First-principles data

formula	case	method	remark	result
reaction Mo(PhEt)* + O* → Mo(cyclo[C(CHCH3)CHCHCHCHCH])* + OH* on Mo(111)	PhEt: ethylbenzene	harmonic transition-state theory on RPBE//rev-vdW-DF2	-	200 °C forward rate constant per site at unit coverages, log10(k/s⁻¹) 2.1; 300 °C forward rate constant per site at unit coverages, log10(k/s⁻¹) 3.8; 400 °C forward rate constant per site at unit coverages, log10(k/s⁻¹) 5.1; log10 k_b (s⁻¹ per site, unit coverages) at 300 °C 7.0
reaction Ru(cymene)(tmm)* → Ru(cyclo[C(CH(CH3)2)CHCHC(CH2)CHCH])(tmm)* + H* on Ru(0001) precovered with 10.1 H per nm²	1.59 nm² cell, cymene: p-cymene, tmm: trimethylenemethane	harmonic transition-state theory on rev-vdW-DF2	this method missed its lab check on clean surfaces' barriers; the search may have missed a lower arrangement of the layer; may be too fast, as any rise to the separated fragments isn't counted	base-10 logarithm of the forward reaction rate constant in s⁻¹ at 200 °C 12.1; base-10 logarithm of the forward reaction rate constant in s⁻¹ at 300 °C 12.3; base-10 logarithm of the forward reaction rate constant in s⁻¹ at 400 °C 12.4